DFT results

Q: What does transition-state theory on RPBE//r²SCAN+rVV10 give for the etch step (*O)3Si(OH) + HF(g) + HF(g) → (*O)3SiF + HF(g) + H2O(g) (HF replacing OH, with a second HF as the proton's relay) on a-SiO2 with 2.1 OSiMe3/nm² and 2.1 OH/nm² (at the Si that starts bonded to O at 1.60, O at 1.61, O at 1.62 and O at 1.65 Å, whose 1.62 Å bond breaks, 1.45 nm² cell) (remark: r2SCAN+rVV10 missed its lab check on barriers; one patch of a glass that a learned potential made; one site of one small amorphous model)?
A: The log10(k/s⁻¹) for barrier crossing from the adsorbed state at 25 °C is -4.6 and the log10(k/s⁻¹) for barrier crossing from the adsorbed state at 250 °C is 2.7.

Task: estimate the transition-state theory on HSE06-D3(BJ)//r²SCAN+rVV10 with a ωB97M-V cluster correction result for the reaction N-AlEt2* + NH3 + NH3 → N-AlEt(NH2)* + C2H6 + NH3 (co-reactant's ligand exchange; following N-H* + AlEt3 → N-AlEt2* + C2H6; the grafted Al is bonded to one N and two NH2 of the surface) on β-phase Si3N4(0001) at coverages of 6.0 NH2 nm⁻² and 6.0 NH nm⁻² (1.50 nm² cell) (remark: r2SCAN+rVV10 missed its lab check on barriers; other bonds change too).
Answer: log10(k/s⁻¹) from the adsorbed state at 100 °C -6.2, log10(k/s⁻¹) from the adsorbed state at 200 °C -2.3, log10(k/s⁻¹) from the adsorbed state at 300 °C 0.2 and log10(k/s⁻¹) from the adsorbed state at 400 °C 2.0